With r2SCAN, we obtain for CaLa2Co4Ga2 (C2/m) (remark: metallic, and in good metals electrons carry most of the heat) a bulk-to-shear modulus ratio of 2.72, a longitudinal sound velocity vL of 4.13 km/s, a transverse sound velocity of 2.05 km/s, a mean acoustic wave velocity of 2.30 km/s, a Debye characteristic temperature of 253 K and a minimum lattice thermal conductivity κ_min of 0.62 W/(m·K). Calculations on ScAgZn (P63/mmc) with r2SCAN yield a plasma energy of 4.46 eV, an RMS Fermi velocity of 5.23 ×10⁵ m/s, an interconnect figure of merit ρλ of 13.9 ×10⁻¹⁶ Ω m², a lowest plasma frequency ωp of 3.99 eV, a max. plasma freq. of 5.26 eV and a ρλ product along the best axis of 10.2 ×10⁻¹⁶ Ω m². Calculations on ScCuZn (P-62m) with r2SCAN yield an ε2^inter(3 eV) of 8.5 and an ε2^inter(5 eV) of 9.7. Calculations on ScAuGe (Pnma) with r2SCAN yield a N(EF) with SOC of 0.12 per eV per atom.